{"formula": "(110) Mn2As surface", "sg": "F-43m, No. 216", "case": "3.9 Å thick film", "xc": "PBEsol", "remark": "doubtful", "work function Φ [eV]": 4.38}
{"formula": "(010) TaNbCo2 surface", "sg": "P21/m, No. 11", "case": "3.9 Å thick film", "xc": "vdW-DF2", "work function Φ [eV]": 4.21}
{"formula": "(010) ZrTiMo2C4 surface", "sg": "C2/m, No. 12", "case": "4.6 Å thick film", "xc": "PBEsol", "work function Φ [eV]": 4.04}
{"formula": "(100) SrRhGe3 surface", "sg": "I4mm, No. 107", "case": "4.4 Å thick film", "xc": "LDA", "work function Φ [eV]": 4.05}
{"formula": "LaPdAgSn2", "sg": "P4/nmm", "case": "(100) surface, 4.6 Å film", "xc": "r2SCAN+SOC", "work function Φ [eV]": 4.17}
{"formula": "FeCo5", "sg": "P4/mmm", "case": "(110) surface, 10.4 Å film", "xc": "r²SCAN", "work function Φ [eV]": 4.37}
{"formula": "(10-10) Zr2Ni4ZnAl surface", "sg": "P-3m1, No. 164", "case": "7.0 Å thick film", "xc": "PBEsol", "work function Φ [eV]": 3.87}
{"formula": "VMoMnFeAl", "sg": "R3m", "case": "(11-20) surface, 4.1 Å film", "xc": "HISS", "work function Φ [eV]": 4.61}
{"formula": "(10-10) Ti2Co3Si surface", "sg": "P63/mmc, No. 194", "case": "12.4 Å thick film", "xc": "SOGGA", "work function Φ [eV]": 4.18}
{"formula": "Ir2NiGe4", "case": "(001) thin film, roughly 11 angstroms thick, using the ordered phase's crystallographic axes, outermost iridium atoms replaced by cobalt", "xc": "r²SCAN", "work function Φ [eV]": 4.59}
{"formula": "TiSTe", "sg": "P2/m", "case": "sheet, 4 layers", "xc": "rMS-RPBEl", "work function Φ [eV]": 4.95}
{"formula": "Sr3Zn2Sn4", "case": "(110) thin film, roughly 9 angstroms thick, using the ordered phase's crystallographic axes, outermost tin atoms replaced by germanium", "xc": "PBEsol", "work function Φ [eV]": 3.07}
{"formula": "(10-10) BaPd2Au surface", "sg": "R-3m, No. 166", "case": "6.7 Å thick film", "xc": "r2SCAN+SOC", "work function Φ [eV]": 3.25}
{"formula": "(111) MoZn3 surface", "sg": "Pm-3m, No. 221", "case": "11.0 Å thick film", "xc": "vdW-DF-cx", "work function Φ [eV]": 4.61}
{"formula": "Pd2Au2Cu", "sg": "C2/m", "case": "(110) surface, 14.1 Å film", "xc": "PBEsol", "work function Φ [eV]": 4.99}
{"formula": "(11-20) VMo2CrN4 surface", "sg": "P3m1, No. 156", "case": "6.9 Å thick film", "xc": "LDA", "work function Φ [eV]": 4.58}
{"formula": "(100) BaSr4Ca8 surface", "sg": "C2/m, No. 12", "case": "6.3 Å thick film", "xc": "LDA", "work function Φ [eV]": 1.48}
{"formula": "(001) Nb3Al2C surface", "sg": "P4132, No. 213", "case": "7.1 Å thick film", "xc": "r²SCAN", "work function Φ [eV]": 3.91}
{"formula": "(010) Pd6Ag5Bi surface", "sg": "Cmmm, No. 65", "case": "6.2 Å thick film", "xc": "r²SCAN", "work function Φ [eV]": 4.73}
{"formula": "(101) Mg4ZnIn5 surface", "sg": "P4/mmm, No. 123", "case": "12.6 Å thick film", "xc": "PBEsol", "work function Φ [eV]": 3.81}
{"formula": "WMo2ReSe8", "sg": "Pm", "case": "sheet, 3 layers", "xc": "rVV10", "work function Φ [eV]": 4.01}
{"formula": "(110) MgIrRhAl surface", "sg": "F-43m, No. 216", "case": "10.7 Å thick film", "xc": "optB88-vdW", "work function Φ [eV]": 4.74}
{"formula": "(100) V8Cr surface", "sg": "I4/mmm, No. 139", "case": "4.4 Å thick film", "xc": "HSE06", "work function Φ [eV]": 3.79}
{"formula": "(001) NbAu2 surface", "sg": "Cmcm, No. 63", "case": "9.6 Å thick film", "xc": "r²SCAN", "remark": "doubtful: the cells may differ in a second way, such as a distortion that only some of them made, so their differences needn't come from the stated change", "work function Φ [eV]": 4.84}